First-principles data

Crystal  Symmetry  Case  Method  Result
orthorhombic GaKCsCl₅  Imm2, orthorhombic  -  DFT-r2SCAN  density 2.688 g/cm³; mean distance to the nearest neighbour 2.583 Å; lattice constant a 7.347 Å; lattice constant b 7.451 Å; lattice constant c 9.456 Å; mean distance from Cs to its 10 nearest neighbours 3.581 Å
orthorhombic CuSi₂P₃  Imm2, orthorhombic  (100) in-plane biaxial strain of -3%, no out-of-plane cell relaxation  DFT-r2SCAN  energy relative to the unstrained cell 28.00 meV/atom; mean in-plane stress, positive in tension -8.790 GPa